[optB88-vdW//rev-vdW-DF2] dissociation of HN(CH3)2* into N(CH3)2* and H* on Si-terminated hexagonal MoSi2(10-11) (remark: the same calculation in rev-vdW-DF2 missed its lab check): activation barrier relative to the adsorbed reactant = 0.90 eV, transition-state level on the energy profile, with the gas-phase reactant as zero = -0.38 eV
[RPBE//rev-vdW-DF2] ring-opening reaction of cyclo[C(CH3)(O)CHCHCHCH]* to adsorbed CH3C(O)CHCHCHCH over Ru(0001): activation barrier relative to the adsorbed reactant = 0.81 eV
[r2SCAN+rVV10//rev-vdW-DF2] bond scission of adsorbed BH2F that gives BHF* and H* on molybdenum (110) (remark: the same calculation in rev-vdW-DF2 missed its lab check): activation barrier relative to the adsorbed reactant = 0.01 eV, transition-state level on the energy profile, with the gas-phase reactant as zero = -2.28 eV
[r2SCAN+rVV10//rev-vdW-DF2] cyclo[CH(CH3)CH2CH2CH2CH2]* + * → cyclo[C(CH3)CH2CH2CH2CH2]* + H* over Pt(111) (remark: the same calculation in rev-vdW-DF2 missed its lab check): activation barrier relative to the adsorbed reactant = 0.71 eV, transition-state level on the energy profile, with the gas-phase reactant as zero = -0.26 eV
[rev-vdW-DF2] bond scission of adsorbed NH2N that gives NHN* and H* on rhodium (111) (remark: this method missed its lab check): activation barrier relative to the adsorbed reactant = 1.23 eV
[optB88-vdW//rev-vdW-DF2] O atom transfer from adsorbed CH3O to the Al-terminated Al3Ti(110) surface, leaving CH3* (remark: the same calculation in rev-vdW-DF2 missed its lab check): activation barrier relative to the adsorbed reactant = 0.92 eV
[optB88-vdW//rev-vdW-DF2] N atom transfer from adsorbed HCN to the Al-terminated RuAl(100) surface, leaving CH* (remark: the same calculation in rev-vdW-DF2 missed its lab check): activation barrier relative to the adsorbed reactant = 1.55 eV, transition-state level on the energy profile, with the gas-phase reactant as zero = 0.05 eV
[rev-vdW-DF2] the reaction CH3CHC* → CH2CHC* + H* on Si-terminated C54-TiSi2(111) (remark: this method missed its lab check): activation barrier relative to the adsorbed reactant = 1.26 eV
[r2SCAN+rVV10//rev-vdW-DF2] the reaction N2H4* → 2 NH2* on Ir(111) precovered with 3.9 NH per nm², 1.03 nm² cell (remark: the same calculation in rev-vdW-DF2 missed its lab check on clean surfaces' barriers; the layer has a lower arrangement that the search missed; the search may have missed a lower arrangement of the layer): activation barrier relative to the adsorbed reactant = 0.40 eV, Ea,rev (from separately adsorbed products) = 1.37 eV, ΔΔE_TS (covered − clean, each vs. gas phase) = 0.61 eV
[r2SCAN+rVV10//rev-vdW-DF2] F transfer from adsorbed SiClF2 to the Ni/Si-terminated NiSi(010) surface (unit cell with b < a < c) to give SiClF* and F* (remark: the same calculation in rev-vdW-DF2 missed its lab check): activation barrier relative to the adsorbed reactant = 0.47 eV
[r2SCAN+rVV10//rev-vdW-DF2] H atom transfer from adsorbed CH3CH2CH to the Si-terminated NiSi2(111) surface, leaving CH3CH2C* (remark: the same calculation in rev-vdW-DF2 missed its lab check): activation barrier relative to the adsorbed reactant = 1.64 eV
[r2SCAN+rVV10//rev-vdW-DF2] SiC* dissociation to C* and Si* on the Al/Ni termination of NiAl(110) (remark: the same calculation in rev-vdW-DF2 missed its lab check): activation barrier relative to the adsorbed reactant = 0.76 eV
[optB88-vdW//rev-vdW-DF2] surface reaction Ti(CH3)(NH3)Cl3_ads → Ti(CH3)Cl3_ads + NH3_ads at the N/Ti-terminated (100) surface of TiN (remark: the same calculation in rev-vdW-DF2 missed its lab check; only an estimate, as no saddle converged): activation barrier relative to the adsorbed reactant = 0.74 eV
[r2SCAN+rVV10//rev-vdW-DF2] the reaction CHCCHCHCC* → CHCCH* + CHCC* on Si-terminated IrSi(011) (axes b < a < c) (remark: the same calculation in rev-vdW-DF2 missed its lab check): activation barrier relative to the adsorbed reactant = 2.04 eV
[r2SCAN+rVV10//rev-vdW-DF2] transfer of one hydrogen atom from adsorbed CHCHCHCHCC to the Mo/N-terminated β-Mo2N(001) surface to leave adsorbed CCHCHCHCC (remark: the same calculation in rev-vdW-DF2 missed its lab check): activation barrier relative to the adsorbed reactant = 0.71 eV
[RPBE//rev-vdW-DF2] reaction Ru(chd)(CO)* → Ru(chd)* + CO* on Ru/Si-terminated CsCl-type RuSi(110), chd: 1,3-cyclohexadiene: activation barrier relative to the adsorbed reactant = 0.78 eV